Calculated properties

HSE06 predicts that a (101̄0)-oriented surface of Rb₃Sb₂Br₉ (P3̄m1, trigonal) (terminated by a half-occupied layer of RbBr, with 2 Br beneath, from the bulk band edges) has a CBM depth below vacuum of 3.33 eV.
HSE06 gives a (001)-oriented surface of Al₂Ag₂SeS₃ (C2, monoclinic) (S-terminated, with Al beneath, from the bulk band edges) a CBM depth below vacuum of 3.94 eV.
r2SCAN gives a (111̄)-oriented surface of CdCu₂SiTeSe₃ (Cm, monoclinic) (terminated by a half-occupied layer of Cd, with Se beneath, from the bulk band edges) a CBM depth below vacuum of 4.35 eV.
HSE06 predicts that the (100) surface of Mg2SiO4 (Fd-3m) (ending in half a plane of Mg2O4 over Si, Mg2O4 and Si, from the bulk band edges) has a CBM depth below vacuum of 3.47 eV.
HSE06 predicts that a (101̄1)-oriented surface of cesium lead fluorocarbonate (CsPb(CO₃)F) (P6̄m2, hexagonal) (terminated by 2 O, with C beneath, from the bulk band edges) has a CBM depth below vacuum of 1.36 eV.
HSE06 gives a (201̄)-oriented surface of CdCu₂GeTeSe₃ (Cm, monoclinic) (CdSe₂-terminated, with Ge beneath, from the bulk band edges) a CBM depth below vacuum of 4.78 eV.
r2SCAN+rVV10 predicts that a (010)-oriented surface of In₅As₃S₃ (Pmm2, orthorhombic) (InAs-terminated, with InS beneath, from the bulk band edges) has a CBM depth below vacuum of 4.65 eV.
r2SCAN+U gives the (100) surface of SrV2O(PO4)2 (Pnma) (ending in Sr over O, half a plane of O and P, from the bulk band edges) a CBM depth below vacuum of 1.93 eV.